DFT results

Compound & Case & Functional & ⁶⁹Ga quadrupolar coupling constant C$_Q$ [MHz] & Atomic spin population (Voronoi partitioning) [electrons] \\
\hline
GaN & Sn–F complex (Sn$_\text{Ga}$–F$_\text{i}$), charge +1, spin 1/2, about C1 symmetry, nucleus: Ga with 4 N at 1.89 to 1.95 Å, 1.89 Å from the atom with the most spin & PBEsol on HSE06 geometries & 18.5 & 0.000 \\